crystal, symmetry, method, remark, highest-frequency Γ mode without LO–TO splitting [cm-1]
Zr3RhSi3Ge2, P-62m, PBEsol, without LO-TO splitting, 344